GGA-PBE predicts that tetragonal ordered Ga<sub>0.8</sub>Al<sub>0.2</sub>As(100) (I-4, No. 82) (18.0 Å film) (remark: doubtful: it includes the strain energy of another functional's geometry) has a surface energy per unit area of 0.86 J/m^2.